Simulation summary

N$_{\mathrm{O}}$ (2-fold site) in BaO$_{8}$Cl$_{2}$ (No. 70) (on 1 of 32 sublattice sites) was studied in SevenNet-0 (machine-learned potential), where its substitution energy equals 4.07 eV.
Within PET-OMAD-S (machine-learned potential), PbZn$_{2}$CdSSe$_{3}$ (No. 25) (remark: doubtful: the cell and its end members may not have kept one structure) is found to have an energy of mixing from PbCd3SSe3 and PbZn3SSe3 in the Pmm2 structure of 11.52 meV/atom.
CaHOAt(010) (No. 12) (8.3 Å thick film) was studied in r2SCAN, where its calculated smallest direct gap equals 3.899 eV.
NaCaNi$_{4}$In$_{4}$ intermetallic (No. 2) was studied in r2SCAN, where its volume equals 19.9 Å³ per atom.
Within r2SCAN+rVV10, the (110) surface of W$_{3}$Cr intermetallic (No. 225) (4.4 Å thick film) (remark: doubtful) is found to have a density of states within about 0.2 eV of the Fermi level of 0.943 states/eV per atom.
Within r2SCAN+SOC, neutral Va$_{\mathrm{N}}$ (next to 6 Ti) in Ti$_{4}$NbCN$_{4}$ (No. 139) (50-atom supercell) is found to have a density of states within about 0.4 eV of the Fermi level of 0.407 states/eV per atom.
Neutral Va$_{\mathrm{F}}$ in CaMgPO$_{4}$F (No. 15) (32-atom supercell) was studied in mBJ, where its net spin moment of the cell equals 1 μB and its largest spin moment on one atom equals 0.051 μB.
Neutral Va$_{\mathrm{Li}}$ in dilithium peroxide (No. 136) (32-atom supercell) was studied in r2SCAN+D3(BJ), where its net spin moment of the cell equals 0.999 μB and its largest spin moment on one atom equals 0.303 μB.
the platinum palladium telluride PtPd$_{2}$Te$_{6}$ (No. 148) was studied in r2SCAN, where its formation energy equals -0.37 eV per atom.
La2Al2Pb3Ge (P3m1) was studied in PBEsol, where its volume equals 27.5 Å³ per atom.
The (010) surface of RhNiCu$_{2}$ intermetallic (No. 12) (3.8 Å thick film) was studied in HSE06, where its density of states within about 0.2 eV of the Fermi level equals 0.237 states/eV per atom, its spin polarisation near the Fermi level equals 6.00 % and its largest spin moment on one atom equals 1.339 μB.
Within HSE06, Ga$_{\mathrm{Sn}}$ (next to 4 S and 2 Se) in Pb$_{4}$Sn$_{2}$S$_{3}$Se$_{3}$ (No. 25) (on 1 of 4 sublattice sites) is found to have a calculated gap between filled and empty levels of 0.000 eV.
TaNbMnRu$_{3}$ intermetallic (No. 139) was studied in r2SCAN, where its net magnetic moment equals 0.77 μB per atom.
Within MACE-MPA-0+D3(BJ) (machine-learned potential), Te$_{4}$O$_{4}$SeS$_{3}$ (No. 8) is found to have a volume of 20.3 Å³ per atom.
Ca2MgIn3Zn8 (P-4m2) was studied in PBEsol, where its calculated band gap equals 0.00 eV.
Within SevenNet-0 (machine-learned potential), Sc$_{3}$Pd$_{2}$ intermetallic (No. 123) is found to have a shear modulus (Hill average) of 13.93 GPa, a Young's modulus (Hill average) of 39.58 GPa, an elastic constant C11 of 98.74 GPa, an elastic constant C12 of 75.56 GPa, an elastic constant C13 of 78.25 GPa and an elastic constant C33 of 89.22 GPa.